| crystal | space group | case | method | net magnetization [μ_B/atom] | lab value |
|---|---|---|---|---|---|
| orthorhombic RuVO4 | Cmmm, orthorhombic | on the lattice of RuNbO4 | LAK | 0.50 | - |
| rhombohedral LaNdH6 | R-3m, rhombohedral | +1.5% biaxial strain in the (0001) plane, other dimensions held | LDA | 0.39 | - |
| monoclinic MnFeB8 | P2/m, monoclinic | - | PBEsol | 0.05 | - |
| weberite-type Na2NiAlF7 | - | +1.2% shear strain between [100] and [001] | HSE06 | 0.18 | unstrained Na2NiAlF7 (Imma): saturation moment per atom 0.00755 μB (spontaneous moment, extrapolated to 0 K, magnetisation) |
| Co3Au3O8 | R32 | - | PBE | 0.33 | - |
| trigonal Ge2V2Te5 | P-3m1, trigonal | P-3m1 order with 0% unlike pairs | rVV10 | 0.56 | - |
| MgTlVO4 | Pnma | - | r2SCAN | 0.00 | - |
| tetragonal NaPtCoF6 | P42nm, tetragonal | - | r2SCAN | 0.22 | - |